Computed values

Within DFT (r2SCAN), TaW3Mo3Al (R3) is found to have a calculated bandgap energy of 0.00 eV. RuRh2Al3 (P4/mmm) (with the lattice vectors of RuCo2Al3) was studied in hybrid DFT (HSE06), where its calculated bandgap energy equals 0.00 eV. Sb4Se3 (R-3m) (uniaxially strained by -1% along [1-100]) was studied in DFT (LDA), where its calculated bandgap energy equals 0.00 eV. In3AlN4 (Cm) (on the lattice of Ga3AlN4) was studied in mBJ, where its calculated bandgap energy equals 0.39 eV. GaBi (P4/nmm) (on the lattice of InBi) was studied in DFT (r2SCAN) (remark: doubtful: it relaxed to a cell whose proportions differ from the given one's by over 8%), where its calculated bandgap energy equals 0.00 eV. Within optPBE-vdW, RuCuAl (Fmmm) is found to have a calculated bandgap energy of 0.00 eV. BaFeO3 (Pm-3m) (ε_biax = -1.5% in the (001) plane) was studied in hybrid DFT (HSE06), where its calculated bandgap energy equals 0.00 eV. Ag3SnF7 (Cm) was studied in mTASK, where its calculated bandgap energy equals 2.45 eV. Within TASK, Hg4STe3 (R3m) is found to have a calculated bandgap energy of 0.00 eV. Y2RhGa3 (Cm) was studied in hybrid DFT (HSE06), where its calculated bandgap energy equals 0.00 eV. Within HSE06+D3(BJ), vanadium dibromide (P-3m1) is found to have a calculated bandgap energy of 3.82 eV. Pd3Au (I4/mmm) (external pressure of 4 GPa) was studied in hybrid DFT (HSE06), where its calculated bandgap energy equals 0.00 eV.